First-principles data

Within HSE06 on r2SCAN geometries, an O atom (bonded to 1 Ga and 2 Zn; 3.21 Å from the defect) at interstitial H (charge +1; as a hydroxyl; nearest metals Zn at 2.3 Å, Ga at 2.5 Å, Ga at 2.6 Å, Zn at 2.7 Å and Ga at 3.1 Å) in amorphous 1:3:6 indium-gallium-zinc oxide (remark: such values missed their lab check; a learned potential made the glass) is found to have a ¹⁷O quadrupolar coupling constant C_Q of -4.78 MHz.

An O atom (bonded to 1 In and 3 Zn; 2.98 Å from the defect) at an O vacancy holding two H (charge +2; as one H on metal and a hydroxyl; the missing O was bonded to 2 In and 2 Zn; nearest metals Zn at 1.9 Å, Zn at 1.9 Å, In at 2.6 Å, In at 2.9 Å and Zn at 3.3 Å) in non-crystalline In-Zn oxide of metal composition In:Zn = 1:5 was studied in r²SCAN (remark: such values missed their lab check; a learned potential made the glass), where its ¹⁷O quadrupolar coupling constant C_Q equals -3.71 MHz and its quadrupole asymmetry parameter η equals 0.33.

An O atom (of a hydroxyl; neighbours Ga at 1.93 Å (which has 3 O), In at 2.27 Å (6 O), Zn at 2.28 Å (5 O); H at 1.004 Å; 1.0 Å from the defect) at interstitial H (charge -1; as a hydroxyl; nearest metals Zn at 2.5 Å, In at 2.6 Å, In at 2.6 Å, Ga at 2.6 Å and In at 2.9 Å) in amorphous In-Ga-Zn oxide (In:Ga:Zn = 3:1:1) was studied in HSE06 on r2SCAN geometries (remark: such values missed their lab check; a learned potential made the glass; metals trap two of the electrons, and in HSE06 such forms are almost never as stable as charge +1; includes a lasting rearrangement of the glass), where its ¹⁷O quadrupolar coupling constant C_Q equals -4.21 MHz and its quadrupole asymmetry parameter η equals 0.49.

An O atom (bonded to 2 In and 2 Zn; 3.80 Å from the defect) at an O vacancy (charge 0; the missing O was bonded to 2 In, 1 Ga and 1 Zn; nearest metals In at 1.7 Å, Ga at 1.8 Å, Zn at 2.2 Å, In at 2.4 Å and In at 3.4 Å) in amorphous 3:2:1 indium-gallium-zinc oxide was studied in HSE06 on r2SCAN geometries (remark: such values missed their lab check; a learned potential made the glass), where its ¹⁷O quadrupolar coupling constant C_Q equals -1.81 MHz.

An O atom (bonded to 2 Ga and 1 Zn; 2.66 Å from the defect) at an O vacancy (charge 0; the missing O was bonded to 2 Ga and 1 Zn; nearest metals Ga at 1.2 Å, Ga at 1.6 Å, Zn at 2.5 Å, Ga at 3.1 Å and Ga at 3.3 Å) in non-crystalline Ga-Zn oxide of metal composition Ga:Zn = 5:1 was studied in r²SCAN (remark: such values missed their lab check; a learned potential made the glass), where its ¹⁷O quadrupolar coupling constant C_Q equals -2.82 MHz and its quadrupole asymmetry parameter η equals 0.87.

An O atom (bonded to 3 Ga; 2.96 Å from the defect) at an O vacancy (charge +2; the missing O was bonded to 2 Ga and 2 Zn; nearest metals Ga at 2.0 Å, Zn at 2.4 Å, Ga at 2.8 Å, Zn at 2.9 Å and Zn at 3.3 Å) in amorphous 1:4:1 indium-gallium-zinc oxide was studied in r²SCAN (remark: such values missed their lab check; a learned potential made the glass), where its ¹⁷O quadrupolar coupling constant C_Q equals 5.20 MHz and its quadrupole asymmetry parameter η equals 0.45.

An O atom (bonded to 1 In and 3 Zn; 3.53 Å from the defect) at an O vacancy (charge +2; the missing O was bonded to 1 In and 2 Zn; nearest metals In at 2.2 Å, Zn at 2.3 Å, Zn at 2.5 Å, In at 3.2 Å and In at 3.7 Å) in non-crystalline In-Zn oxide of metal composition In:Zn = 5:1 was studied in HSE06 on r2SCAN geometries (remark: such values missed their lab check; a learned potential made the glass), where its ¹⁷O quadrupolar coupling constant C_Q equals -3.34 MHz.

Within LAK on r2SCAN geometries, an O atom (bonded to 2 In and 2 Ga at 1.92 to 2.52 Å) in non-crystalline In-Ga oxide of metal composition In:Ga = 2:1 (no defects, quench #6) (remark: such values missed their lab check; a learned potential made the glass) is found to have a ¹⁷O quadrupolar coupling constant C_Q of 2.86 MHz.

Within r²SCAN, an O atom (bonded to 3 In and 1 Zn; 2.84 Å from the defect) at interstitial H (charge +1; as a hydroxyl; nearest metals In at 2.6 Å, In at 2.7 Å, In at 2.8 Å, In at 2.9 Å and In at 3.0 Å) in non-crystalline In-Zn oxide of metal composition In:Zn = 2:1 (remark: such values missed their lab check; a learned potential made the glass; the sign means little, as η is near 1) is found to have a ¹⁷O quadrupolar coupling constant C_Q of -3.14 MHz and a quadrupole asymmetry parameter η of 0.96.

An O atom (bonded to 1 In and 2 Zn; 2.84 Å from the defect) at interstitial H (charge -1; as H on metal; nearest metals Zn at 1.6 Å, Zn at 2.4 Å, Zn at 2.4 Å, Zn at 2.7 Å and Zn at 3.2 Å) in non-crystalline In-Zn oxide of metal composition In:Zn = 1:3 was studied in r²SCAN (remark: such values missed their lab check; a learned potential made the glass; usually not the lowest form at this charge; includes a lasting rearrangement of the glass), where its ¹⁷O quadrupolar coupling constant C_Q equals 4.40 MHz and its quadrupole asymmetry parameter η equals 0.80.

Within HSE06 on r2SCAN geometries, an O atom (bonded to 1 In and 3 Zn; 2.76 Å from the defect) at interstitial H (charge -1; as H on metal; nearest metals In at 1.8 Å, In at 2.0 Å, Zn at 2.4 Å, Zn at 2.7 Å and In at 3.2 Å) in amorphous 2:1:2 indium-gallium-zinc oxide (remark: such values missed their lab check; a learned potential made the glass; usually not the lowest form at this charge; the sign means little, as η is near 1) is found to have a ¹⁷O quadrupolar coupling constant C_Q of -1.70 MHz.

An O atom (bonded to 4 In; 3.00 Å from the defect) at an O vacancy with one H 2.6 Å away (charge -1; as H on metal; the missing O was bonded to 4 In; the metals nearest to the vacant site are In at 1.8 Å, In at 2.1 Å, In at 2.3 Å, In at 3.0 Å and In at 3.9 Å) in amorphous-phase In2O3 was studied in HSE06 on r2SCAN geometries (remark: such values missed their lab check; a learned potential made the glass; it may ionize in a larger cell; metals trap two of the electrons, and in HSE06 such forms are almost never as stable as charge +1), where its ¹⁷O quadrupolar coupling constant C_Q equals 4.14 MHz.

An O atom (bonded to 1 In and 3 Zn at 1.93 to 2.48 Å) in amorphous 2:1:3 indium-gallium-zinc oxide (no defects, quench #6) was studied in r2SCAN with semicore states (remark: such values missed their lab check; a learned potential made the glass; the sign means little, as η is near 1), where its ¹⁷O quadrupolar coupling constant C_Q equals 2.55 MHz.

An O atom (bonded to 1 Ga and 3 Zn; 2.83 Å from the defect) at interstitial H (charge -1; as H on metal; nearest metals Zn at 1.6 Å, Zn at 1.7 Å, Ga at 3.3 Å, Zn at 3.4 Å and Zn at 3.5 Å) in non-crystalline Ga-Zn oxide of metal composition Ga:Zn = 1:5 was studied in LAK on r2SCAN geometries (remark: such values missed their lab check; a learned potential made the glass; usually not the lowest form at this charge; includes a lasting rearrangement of the glass), where its ¹⁷O quadrupolar coupling constant C_Q equals -2.85 MHz.

Within HSE06 on r2SCAN geometries, an O atom (bonded to 1 In, 2 Ga and 1 Zn; 2.70 Å from the defect) at an O vacancy with one H 6.0 Å away (charge -1; as H on metal; the missing O was bonded to 1 In and 2 Ga; the metals nearest to the vacant site are In at 2.0 Å, Zn at 2.3 Å, Ga at 2.5 Å, Ga at 3.0 Å and In at 3.1 Å) in amorphous In-Ga-Zn oxide (In:Ga:Zn = 2:3:1) (remark: such values missed their lab check; a learned potential made the glass; it may ionize in a larger cell; metals trap two of the electrons, and in HSE06 such forms are almost never as stable as charge +1) is found to have a ¹⁷O quadrupolar coupling constant C_Q of 1.89 MHz.

An O atom (bonded to 2 In and 2 Zn; 3.06 Å from the defect) at an O vacancy (charge 0; the missing O was bonded to 1 In and 2 Zn; nearest metals Zn at 1.6 Å, Zn at 1.6 Å, In at 1.9 Å, Zn at 3.3 Å and Zn at 3.4 Å) in non-crystalline In-Zn oxide of metal composition In:Zn = 1:2 was studied in HSE06 on r2SCAN geometries (remark: such values missed their lab check; a learned potential made the glass), where its ¹⁷O quadrupolar coupling constant C_Q equals -2.43 MHz.

Within HSE06 on r2SCAN geometries, an O atom (neighbours Ga at 1.85 Å (which has 4 O), Zn at 2.01 Å (2 O), In at 2.11 Å (5 O); 3.26 Å from the defect) at an O vacancy with one H 2.2 Å away (charge -1; as H on metal; the missing O was bonded to 1 Ga and 2 Zn; the metals nearest to the vacant site are Zn at 1.6 Å, Ga at 1.7 Å, Zn at 1.7 Å, Zn at 2.7 Å and Zn at 3.3 Å) in amorphous-phase InGaZnO4 (remark: such values missed their lab check; a learned potential made the glass; it may ionize in a larger cell; metals trap two of the electrons, and in HSE06 such forms are almost never as stable as charge +1) is found to have a ¹⁷O quadrupolar coupling constant C_Q of 6.00 MHz and a quadrupole asymmetry parameter η of 0.24.

An O atom (bonded to 3 Ga at 1.85 to 1.91 Å) in amorphous In-Ga oxide (In:Ga = 1:2) (defect-free, quenched sample 8) was studied in LAK on r2SCAN geometries (remark: such values missed their lab check; a learned potential made the glass), where its ¹⁷O quadrupolar coupling constant C_Q equals 5.77 MHz.

Within HSE06 on r2SCAN geometries, an O atom (bonded to 2 Ga and 1 Zn; 2.79 Å from the defect) at interstitial H (charge -1; as H on metal; nearest metals Ga at 1.6 Å, Zn at 2.1 Å, Zn at 2.8 Å, Ga at 2.9 Å and Zn at 3.5 Å) in non-crystalline Ga-Zn oxide of metal composition Ga:Zn = 2:1 (remark: such values missed their lab check; a learned potential made the glass; usually not the lowest form at this charge; includes a lasting rearrangement of the glass) is found to have a ¹⁷O quadrupolar coupling constant C_Q of 4.96 MHz.

Within r²SCAN, an O atom (bonded to 1 In and 2 Ga; 2.95 Å from the defect) at interstitial H (charge -1; as H on metal; nearest metals In at 1.7 Å, Ga at 2.3 Å, Ga at 2.7 Å, Ga at 2.9 Å and Ga at 3.0 Å) in non-crystalline In-Ga oxide of metal composition In:Ga = 1:5 (remark: such values missed their lab check; a learned potential made the glass; usually not the lowest form at this charge; includes a lasting rearrangement of the glass; the sign means little, as η is near 1) is found to have a ¹⁷O quadrupolar coupling constant C_Q of 5.94 MHz and a quadrupole asymmetry parameter η of 0.97.

Within LAK on r2SCAN geometries, an O atom (bonded to 2 In and 2 Zn; 3.32 Å from the defect) at an O vacancy holding one H (charge +1; as H on metal; the missing O was bonded to 3 In and 1 Zn; nearest metals Zn at 1.9 Å, In at 2.1 Å, In at 2.2 Å, In at 2.8 Å and Zn at 3.0 Å) in amorphous In-Ga-Zn oxide (In:Ga:Zn = 5:1:3) (remark: such values missed their lab check; a learned potential made the glass) is found to have a ¹⁷O quadrupolar coupling constant C_Q of 2.42 MHz.

Within r2SCAN with semicore states, an O atom (bonded to 2 In and 2 Ga at 1.92 to 2.39 Å) in non-crystalline In-Ga oxide of metal composition In:Ga = 1:1 (no defects, quench #8) (remark: such values missed their lab check; a learned potential made the glass) is found to have a ¹⁷O quadrupolar coupling constant C_Q of 2.82 MHz.

Within LAK on r2SCAN geometries, an O atom (bonded to 2 In and 2 Zn at 2.01 to 2.28 Å) in amorphous In-Ga-Zn oxide (In:Ga:Zn = 1:1:2) (defect-free, quenched sample 8) (remark: such values missed their lab check; a learned potential made the glass) is found to have a ¹⁷O quadrupolar coupling constant C_Q of -4.23 MHz.

An O atom (bonded to 2 In and 1 Ga; 3.68 Å from the defect) at an O vacancy holding one H (charge -1; as H on metal; the missing O was bonded to 3 In and 1 Ga; nearest metals In at 1.8 Å, Ga at 1.9 Å, In at 2.4 Å, In at 2.8 Å and In at 3.4 Å) in amorphous 10:1:1 indium-gallium-zinc oxide was studied in r²SCAN (remark: such values missed their lab check; a learned potential made the glass; it may ionize in a larger cell; metals trap two of the electrons, and in HSE06 such forms are almost never as stable as charge +1), where its ¹⁷O quadrupolar coupling constant C_Q equals 5.44 MHz and its quadrupole asymmetry parameter η equals 0.36.

An O atom (bonded to 1 In and 2 Ga at 1.85 to 2.14 Å) in amorphous 5:1:6 indium-gallium-zinc oxide (no defects, quench #5) was studied in LAK on r2SCAN geometries (remark: such values missed their lab check; a learned potential made the glass), where its ¹⁷O quadrupolar coupling constant C_Q equals 4.02 MHz.

An O atom (bonded to 2 In and 2 Ga at 1.82 to 2.38 Å) in non-crystalline In-Ga oxide of metal composition In:Ga = 3:1 (no defects, quench #8) was studied in LAK on r2SCAN geometries (remark: such values missed their lab check; a learned potential made the glass), where its ¹⁷O quadrupolar coupling constant C_Q equals 3.47 MHz.

An O atom (neighbours Ga at 1.85 Å (which has 3 O), Ga at 1.90 Å (4 O), Ga at 1.90 Å (4 O); 1.91 Å from the defect) at an O vacancy holding one H (charge +1; as H on metal; the missing O was bonded to 3 Ga; nearest metals Ga at 1.8 Å, Ga at 1.9 Å, Ga at 2.5 Å, Zn at 3.4 Å and Zn at 3.6 Å) in non-crystalline Ga-Zn oxide of metal composition Ga:Zn = 1:2 was studied in r²SCAN (remark: such values missed their lab check; a learned potential made the glass; includes a lasting rearrangement of the glass), where its ¹⁷O quadrupolar coupling constant C_Q equals 5.56 MHz and its quadrupole asymmetry parameter η equals 0.36.

An O atom (bonded to 3 Ga; to 2 Ga without the defect; 2.08 Å from the defect) at interstitial H (charge -1; as H on metal; nearest metals Ga at 1.5 Å, Ga at 2.5 Å, Ga at 2.8 Å, Ga at 3.2 Å and Ga at 3.4 Å) in amorphous-phase Ga2O3 was studied in r²SCAN (remark: such values missed their lab check; a learned potential made the glass; usually not the lowest form at this charge), where its ¹⁷O quadrupolar coupling constant C_Q equals 5.84 MHz and its quadrupole asymmetry parameter η equals 0.75.

An O atom (bonded to 2 In and 2 Zn; 3.39 Å from the defect) at an O vacancy with one H 3.1 Å away (charge -1; as H on metal; the missing O was bonded to 1 Ga and 2 Zn; the metals nearest to the vacant site are Zn at 1.6 Å, Ga at 1.6 Å, Zn at 2.2 Å, Zn at 2.6 Å and In at 3.3 Å) in amorphous 2:1:1 indium-gallium-zinc oxide was studied in LAK on r2SCAN geometries (remark: such values missed their lab check; a learned potential made the glass; the structure isn't a minimum in HSE06; it may ionize in a larger cell; metals trap two of the electrons, and in HSE06 such forms are almost never as stable as charge +1), where its ¹⁷O quadrupolar coupling constant C_Q equals 2.04 MHz.